Compound	Symmetry	System	Theory	Remark	Result
Te4As3PI4	P3m1	+2.4% uniaxial strain along [1-100]	PET-OMat-S+D3(BJ) (machine-learned potential)	-	energy relative to the unstrained cell 2.777 meV/atom; uniaxial stress, positive in tension 1.214 GPa
rhombohedral BaBiO3	R-3	+2.25% biaxial strain in the (11-20) plane	DFT-LDA	doubtful: the cells may differ in a second way, such as a distortion that only some of them made, so their differences needn't come from the stated change	energy relative to the unstrained cell 0.399 meV/atom
Cd2Zn3S2Se3	Imm2	+1.5% biaxial strain in the (001) plane, other dimensions held	CHGNet 0.3.0+D3(BJ) (machine-learned potential)	-	energy relative to the unstrained cell 3.886 meV/atom; mean in-plane stress, positive in tension 1.650 GPa
CaSc2ZrO6	R3	+3.6% shear strain between [11-20] and [0001]	r2SCAN meta-GGA	-	energy relative to the unstrained cell 3.778 meV/atom; shear stress 2.685 GPa
LaYMo2N6 (lanthanum yttrium molybdenum nitride)	Pm	+2.4% uniaxial strain along [001]	GGA-PBEsol	-	energy relative to the unstrained cell 2.940 meV/atom; uniaxial stress, positive in tension 2.487 GPa
Ga5P4Sb	Imm2	-0.5% biaxial strain in the (100) plane	PET-MAD-S 1.6 (machine-learned potential)	-	energy relative to the unstrained cell 0.516 meV/atom; mean in-plane stress, positive in tension -0.778 GPa
Cu2HgSiSeTe3	Cm	-1.2% uniaxial strain along [100]	r2SCAN meta-GGA	-	energy relative to the unstrained cell 0.726 meV/atom; uniaxial stress, positive in tension -0.737 GPa
Ga5PAs4	I-4m2	+1.6% biaxial strain in the (001) plane, other dimensions held	GFN1-xTB (tight binding)	-	energy relative to the unstrained cell 4.654 meV/atom; mean in-plane stress, positive in tension 1.934 GPa
HgMoO4 (mercury molybdenum oxide)	C2/c	+1.6% uniaxial strain along [100]	GGA-PBEsol	-	energy relative to the unstrained cell 1.519 meV/atom; uniaxial stress, positive in tension 2.283 GPa
zincblende CdTe	F-43m	+3.38% shear strain between [001] and [110]	SCAN	-	energy relative to the unstrained cell 2.314 meV/atom; shear stress 0.669 GPa
ScAlN2	P4/mmm	-2.4% biaxial strain in the (001) plane	GGA-PBEsol	-	energy relative to the unstrained cell 18.66 meV/atom; mean in-plane stress, positive in tension -13.08 GPa
In3Ga5P2As6	R3m	+2.4% shear strain between [1-100] and [0001]	PET-OMAD-S (machine-learned potential)	-	energy relative to the unstrained cell 1.192 meV/atom; shear stress 0.646 GPa
InGaZnO4 (indium gallium zinc oxide)	R3m	-1.5% uniaxial strain along [1-100]	PET-OMat-S (machine-learned potential)	-	energy relative to the unstrained cell 1.318 meV/atom; uniaxial stress, positive in tension -2.269 GPa
GaGeTe	C2/m	+2.25% uniaxial strain along [100]	r2SCAN+rVV10+SOC	-	energy relative to the unstrained cell 3.763 meV/atom; uniaxial stress, positive in tension 1.936 GPa
Cs2TlVSe4 (cesium thallium vanadium selenide)	I-42m	-0.75% uniaxial strain along [110]	MACE-MPA-0+D3(BJ) (machine-learned potential)	-	energy relative to the unstrained cell 0.040 meV/atom; uniaxial stress, positive in tension -0.043 GPa
SrRu2O6 (strontium ruthenium oxide)	P-31m	+0.75% shear strain between [1-100] and [0001]	vdW-DF3-opt2	-	energy relative to the unstrained cell 0.098 meV/atom; shear stress 0.311 GPa